Computed values

Formula	Space group	Theory	Result
KGe2N3	Cmc21	r2SCAN meta-GGA	electron mass parallel to the c-axis 0.24 mₑ; me* along b 0.26 mₑ; effective electron mass in the a direction 0.29 mₑ
BeV2O6	C2/c	r2SCAN meta-GGA	electron mass parallel to the c-axis 1.3 mₑ; me* along b 4.4 mₑ; effective electron mass along a* 27 mₑ
CsEu2I5	P21/c	r2SCAN+rVV10	me* along b 0.96 mₑ; me* (9° from [001]) 1.3 mₑ; CB effective mass me* at 9° from the a* direction 1.5 mₑ
veszelyite (Cu2Zn(PO4)(OH)3·2H2O)	-	r2SCAN meta-GGA	me* along b 5.8 mₑ; effective mass mn* for electrons 2° away from the a axis 13 mₑ